First-principles data

bare Ru(0001) versus α-cristobalite SiO2(101) with 4.9 single silanols per nm², initial uptake of RuO4 with no inhibitor, precursor at 10 Pa by transition-state theory on rev-vdW-DF2//r2SCAN+rVV10 (no better than guessing on published processes) (remark: this method missed its lab check on sticking probabilities; first steps on ideal surfaces, not a film's selectivity; the limits are for a further step that takes 1 s or no time; this approach missed its lab check on selectivity; uptake on Ru(0001) may be too high) -> lower limit of log10 of the uptake rate on Ru(0001) over that on hydroxylated cristobalite (150 °C) 14.1, lower limit of log10 of the uptake rate on Ru(0001) over that on hydroxylated cristobalite (250 °C) 12.1, lower limit of log10 of the uptake rate on Ru(0001) over that on hydroxylated cristobalite (350 °C) 10.6, upper limit of log10 of the uptake rate on Ru(0001) over that on hydroxylated cristobalite (150 °C) 24.9, upper limit of log10 of the uptake rate on Ru(0001) over that on hydroxylated cristobalite (250 °C) 23.3, upper limit of log10 of the uptake rate on Ru(0001) over that on hydroxylated cristobalite (350 °C) 22.2